First-principles data

[DD-RSH-CAM] 2H-MoS₂ (space group P6₃/mmc), substitutional rhodium on the molybdenum site: most positive thermodynamically stable charge state = 1 e
[r2SCAN] scandium-doped AlN, hexagonal BN-like polymorph with planarity enforced, 16.7% cation-site doping, on a wurtzite-phase (0001) template at +3% epitaxial strain, single quasirandom Al₄₀Sc₈N₄₈ supercell (remark: the same calculation in HSE06 missed its lab check): calculated bandgap (counting any defect levels) = 2.44 eV